First-principles data

compound & symmetry & case & functional & remark & result \\
\hline
RuAl & Pm-3m, no. 221 & freestanding 2.95-nm-thick (110)-oriented thin film, thickness 14 ML, temperature 300 K, current direction [001] & RPBE on rescaled r2SCAN geometries & not checked against measurements; functionals differ widely on its moments & ballistic conductance per unit width for a Fermi level shift of -0.2 eV 47.0 G₀/nm; ballistic conductance per unit width for a Fermi level shift of -0.1 eV 46.5 G₀/nm; ballistic conductance per unit width for a Fermi level shift of +0.1 eV 42.4 G₀/nm; ballistic conductance per unit width for a Fermi level shift of +0.2 eV 36.2 G₀/nm \\
Co & Fm-3m, no. 225 & freestanding 0.52-nm-thick (100)-oriented thin film, thickness 3 ML, temperature 300 K, current direction [001] & RPBE on rescaled PBEsol geometries & not checked against measurements & ballistic conductance per unit width for a Fermi level shift of -0.2 eV 9.82 G₀/nm; ballistic conductance per unit width for a Fermi level shift of -0.1 eV 9.94 G₀/nm; ballistic conductance per unit width for a Fermi level shift of +0.1 eV 11.8 G₀/nm; ballistic conductance per unit width for a Fermi level shift of +0.2 eV 11.3 G₀/nm \\
Cu & Fm-3m, no. 225 & freestanding 0.76-nm-thick (110)-oriented thin film, thickness: 6 atomic layers, top-side adsorbate: ordered O at 5.5 atoms/nm², temperature: 300 K, transport direction: [001] & r²SCAN & not checked against measurements & ballistic conductance normalised to width 6.30 G₀/nm; ballistic electrical conductance divided by cross-section area 0.643 ×10¹⁵ S/m²; per-area ballistic conductance ratio (G/A)/(G/A)_bulk 0.581; conductivity ratio σ/σ_bulk assuming equal, constant relaxation times 0.284; ballistic conductance relative to the clean film along the same crystal direction 0.612 \\
CuAl2 & I4/mcm, no. 140 & freestanding 0.8-nm-thick (100)-oriented thin film, 8-layer slab, Al-terminated on both sides, outermost Al–Al interlayer spacing 1.09 Å before relaxation, transport along [010] at 300 K & r²SCAN & not checked against measurements & ballistic conductance per unit width for a Fermi level shift of -0.2 eV 8.04 G₀/nm; ballistic conductance per unit width for a Fermi level shift of -0.1 eV 7.75 G₀/nm; ballistic conductance per unit width for a Fermi level shift of +0.1 eV 7.64 G₀/nm; ballistic conductance per unit width for a Fermi level shift of +0.2 eV 8.32 G₀/nm \\
RhAl & Pm-3m, no. 221 & freestanding 1.05-nm-thick (110)-oriented thin film, thickness: 5 atomic layers, top-side adsorbate: ordered O at 8 atoms/nm², temperature: 300 K, transport direction: [1-10] & r²SCAN & not checked against measurements & ballistic conductance per unit width for a Fermi level shift of -0.2 eV 4.20 G₀/nm; ballistic conductance per unit width for a Fermi level shift of -0.1 eV 4.25 G₀/nm; ballistic conductance per unit width for a Fermi level shift of +0.1 eV 4.25 G₀/nm; ballistic conductance per unit width for a Fermi level shift of +0.2 eV 4.57 G₀/nm \\
Ag & Fm-3m, no. 225 & freestanding 1.9-nm-thick (111)-oriented thin film, thickness 8 ML, temperature 300 K, current direction [1-21] & r²SCAN & not checked against measurements & ballistic conductance normalised to width 20.7 G₀/nm; ballistic electrical conductance divided by cross-section area 0.847 ×10¹⁵ S/m²; per-area ballistic conductance ratio (G/A)/(G/A)_bulk 0.976; conductivity ratio σ/σ_bulk assuming equal, constant relaxation times 0.952 \\
Os & P6_3/mmc, no. 194 & freestanding 1.73-nm-thick (0001)-oriented thin film, thickness 8 ML, temperature 300 K, current direction [11-20] & PBEsol + non-self-consistent spin-orbit coupling on rescaled r2SCAN geometries & not checked against measurements & ballistic conductance per unit width for a Fermi level shift of -0.2 eV 26.0 G₀/nm; ballistic conductance per unit width for a Fermi level shift of -0.1 eV 28.2 G₀/nm; ballistic conductance per unit width for a Fermi level shift of +0.1 eV 29.5 G₀/nm; ballistic conductance per unit width for a Fermi level shift of +0.2 eV 30.1 G₀/nm \\
IrAl & Pm-3m, no. 221 & freestanding 0.64-nm-thick (110)-oriented thin film, thickness: 3 atomic layers, top-side adsorbate: ordered Cl at 7.9 atoms/nm², temperature: 300 K, transport direction: [001] & RPBE on rescaled r2SCAN geometries & not checked against measurements; the adsorbed atoms are so close that they probably repel and overlap & ballistic conductance normalised to width 6.98 G₀/nm; ballistic electrical conductance divided by cross-section area 0.842 ×10¹⁵ S/m²; per-area ballistic conductance ratio (G/A)/(G/A)_bulk 2.44; conductivity ratio σ/σ_bulk assuming equal, constant relaxation times 2.10; ballistic conductance relative to the clean film along the same crystal direction 0.808 \\
Mo & Im-3m & free-standing 0.16 nm thick (100) film, 1 atomic layer, 300 K, current along [001] & r²SCAN & not checked against measurements; the relaxation wasn't fully converged; magnetic here, unlike the bulk, perhaps spuriously & ballistic conductance per unit width for a Fermi level shift of -0.2 eV 3.86 G₀/nm; ballistic conductance per unit width for a Fermi level shift of -0.1 eV 3.91 G₀/nm; ballistic conductance per unit width for a Fermi level shift of +0.1 eV 3.60 G₀/nm; ballistic conductance per unit width for a Fermi level shift of +0.2 eV 3.46 G₀/nm \\
TaN & P-6m2 & free-standing 1.88 nm thick (0001) film, 13 atomic layers, both faces Ta-terminated, 300 K, current along [1-100] & PBEsol on rescaled r2SCAN geometries & not checked against measurements; functionals differ widely on its moments & ballistic conductance normalised to width 8.78 G₀/nm; ballistic electrical conductance divided by cross-section area 0.364 ×10¹⁵ S/m²; per-area ballistic conductance ratio (G/A)/(G/A)_bulk 7.86; conductivity ratio σ/σ_bulk assuming equal, constant relaxation times 7.28 \\
W & Im-3m, no. 229 & freestanding 0.48-nm-thick (100)-oriented thin film, thickness 3 ML, temperature 300 K, current direction [001] & r²SCAN & not checked against measurements; magnetic here, unlike the bulk, perhaps spuriously; functionals differ widely on its moments & ballistic conductance per unit width for a Fermi level shift of -0.2 eV 9.61 G₀/nm; ballistic conductance per unit width for a Fermi level shift of -0.1 eV 8.74 G₀/nm; ballistic conductance per unit width for a Fermi level shift of +0.1 eV 7.85 G₀/nm; ballistic conductance per unit width for a Fermi level shift of +0.2 eV 7.97 G₀/nm \\
Nb & Im-3m, no. 229 & freestanding 0.67-nm-thick (111)-oriented thin film, thickness 7 ML, temperature 300 K, current direction [1-21] & RPBE on rescaled r2SCAN geometries & not checked against measurements; functionals differ widely on its moments & ballistic conductance normalised to width 5.89 G₀/nm; ballistic electrical conductance divided by cross-section area 0.676 ×10¹⁵ S/m²; per-area ballistic conductance ratio (G/A)/(G/A)_bulk 0.366; conductivity ratio σ/σ_bulk assuming equal, constant relaxation times 0.210 \\